Mg5Cd2O7 in R-3m was studied in DFT-PBEsol, where its electron effective mass m* equals 0.31 m0.
Within DFT-PBE, ScIn3O6 in R3 (ε_biax = +0.8% in the (0001) plane) is found to have an electron effective mass m* of 0.26 m0.
ScYN2 in P4/mmm was studied in rSCAN (remark: doubtful), where its electron effective mass m* equals 0.21 m0.
Y2ScInN4 in P2/m ((001) biaxial strain, ε_∥ = -2.4%, ε_⊥ = 0) was studied in DFT-r2SCAN, where its electron effective mass m* equals 0.30 m0.